Computed values

Within B2GP-PLYP-D3(BJ)//ωB97X-D3(BJ), gaseous ReO(NMe2) (name: (dimethylamido)oxorhenium) (remark: not checked against measurements) is found to have a vertical ionization energy of 7.37 eV, an adiabatic ionization energy of 7.28 eV, a vertical electron affinity of 0.99 eV and an adiabatic electron affinity of 1.24 eV.

Within DFT-r2SCAN, diffusion of the Co vacancy along the Σ3 (112)[1-10] symmetric tilt grain boundary in fluorite CoSi2 (remark: not checked against measurements) is found to have a migration barrier (along [1-10]) of 1.68 eV, a migration barrier (along [11-1]) of 3.62 eV, a migration barrier in the easiest direction minus the bulk's of -0.94 eV and a migration barrier in the easiest direction minus the bulk's, plus the segregation energy of -1.77 eV.

The Cl_Cu-O_i pair in Cu (space group Fm-3m) (108-site supercell) was studied in DFT-r2SCAN (remark: not checked against measurements), where its binding energy (of the most stable configuration found, positive if they attract) equals 0.532 eV.

Within r²SCAN+rVV10, (dimethylamino)trimethylsilane adsorbed on clean (0001) facet of Co (0.84 nm² cell) is found to have a shortest distance from the molecule's N to the surface's Co of 2.25 Å, an elongation of the molecule's most stretched Si-N bond on adsorption of 5 % and a net Bader charge of the adsorbed molecule of -0.02 e.

A C atom (in C6H17HfN2O; bonded to 3 H and C; one of 2 alike) of the adsorbed product of the step O-Hf(NEtMe)3* + H2O → O-Hf(NEtMe)2(OH)* + HNEtMe (earlier: Hf(NEtMe)4 binds at O-H and loses NEtMe as HNEtMe) on hydroxylated α-Al2O3(0001), with 15.3 bridging OH per nm² (coverage 0.73 per nm²) was studied in r²SCAN ΔSCF on r²SCAN+rVV10 geometries (remark: its lab check passed, but had no case like this; the product may have lower forms), where its core-level C 1s binding energy (from the vacuum level of the adsorbate-free surface, calibrated to one measured line) equals 288.76 eV.

the gas-phase EI fragmentation pathway SeOCl2 + e⁻ → SeOCl + Cl⁺ + 2e⁻ was studied in ωB97M-V//ωB97X-D3(BJ) (remark: not checked against measurements), where its thermochemical threshold energy at 0 K equals 15.13 eV.

Within r²SCAN+rVV10, the reaction Hf(NMe2)4 → HfC8H24N4(H)* (in which the surface's O-H bond parts, with what it took from the surface in brackets; Hf(NMe2)4 = tetrakis(dimethylamido)hafnium) at a full inhibitor layer of 3-hexyne (bound by hexyne + H* → C6H11*; 2.5 per nm²) on amorphous HfO2 with 6.7 OH per nm² (1.19 nm² cell) (remark: one patch of a glass that a learned potential made) is found to have a reacting N-H distance at the transition state of 1.25 Å and a reacting O-H distance at the transition state of 1.29 Å.

A Ga atom (bonded to 5 O at 1.88 to 2.06 Å) in non-crystalline In-Ga oxide of metal composition In:Ga = 1:5 (defect-free, quenched sample 1) was studied in LAK on r²SCAN geometries (remark: such values missed their lab check; a learned potential made the glass), where its quadrupole coupling C_Q of ⁷¹Ga equals -15.7 MHz.